melt-quenched amorphous InGaZnO<sub>4</sub> (quench rate 270 K/ps), Ga atom (bonded to 5 O; 3.80 Å from the defect) at an O vacancy holding one H (charge +1; as H on metal; the missing O was bonded to 1 In and 2 Zn; nearest metals Zn at 1.8 Å, In at 2.2 Å, Zn at 2.3 Å, In at 2.8 Å and Ga at 3.1 Å) | HSE06 on r2SCAN geometries (remark: such values missed their lab check; a learned potential made the glass; includes a lasting rearrangement of the glass) | nuclear quadrupole coupling constant C_Q of ⁷¹Ga 14.2 MHz
BO on Co/Si-terminated CoSi(100) | r2SCAN+rVV10//rev-vdW-DF2 (remark: the same calculation in rev-vdW-DF2 missed its lab check; the slab's lower magnetic state isn't used) | formation energy taking BH<sub>3</sub>(g), H<sub>2</sub>O(g) and H<sub>2</sub>(g) as reference states -1.80 eV
the reaction Al(CH3)2* + MoO2Cl2* → Al(CH3)2Cl* + MoO2Cl* on Mo(111) | harmonic transition-state theory on RPBE//rev-vdW-DF2 | log10(k<sub>rev</sub>/s⁻¹) at 300 °C, per site at unit coverages 5.2
F-transfer step from adsorbed CH<sub>3</sub>F to the Ru(0001) surface, CH<sub>3</sub>F* → CH<sub>3</sub>* + F* | harmonic transition-state theory on RPBE//rev-vdW-DF2 (remark: the reactant is unbound in this method, so this means little) | log10 of the forward rate constant in s⁻¹ at 200 °C -3.1 | log10 of the forward rate constant in s⁻¹ at 300 °C -0.5 | log10 of the forward rate constant in s⁻¹ at 400 °C 1.3
rutile TiO2 with 2 Al for Ti and 1 O vacancy in 16 formula units, lowest arrangement found, (110) film clamped to the lattice of IrO2, space group Cm, the ideal rutile cell's axes a ≤ b, single domain at 0 K and fixed strain | r2SCAN+rVV10 with PBEsol's Born charges and ε∞ (remark: this method missed its lab check; the rutile cell can't hold a distortion that may lower it; for one orientation of the dopants; the cell is polar, so this may be a frozen ferroelectric's response; undoped rutile TiO2 comes out much too soft) | average static permittivity ⟨ε<sub>s</sub>⟩ 77.9 | static out-of-plane permittivity 49.9 | static relative permittivity along the a axis 64.9 | static permittivity in the b direction 64.9 | total (ionic + electronic) dielectric constant in the c direction 104
the aqueous half-reaction [Ru(OH)(H2O)5]²⁺ + H⁺ + e⁻ ⇌ [Ru(H2O)6]²⁺ | r2SCAN-D4/SMD//B3LYP-D4 with no outer waters (remark: the same calculation in ωB97M-V/SMD missed its lab check; the method's mean absolute error on like measurements is 0.26 V) | standard electrode potential vs SHE 0.07 V
orthorhombic Hf0.5Zr0.5O2 between W(001) electrodes, mean line of the regular O atoms 3 to 5.5 Å from the metal in the orthorhombic Hf0.5Zr0.5O2 in a stack | PBEsol on r2SCAN geometries (remark: one small model of the interface) | standard deviation of the site-resolved initial-state O 1s XPS shifts 0.35 eV
SiHF2 adsorbed on Si-terminated NiSi2(111) | rev-vdW-DF2 | shortest adsorbate-surface Si-Si bond length 2.34 angstrom | intra-adsorbate F–Si bond length 1.61 angstrom | intra-adsorbate Si–H bond length 1.49 angstrom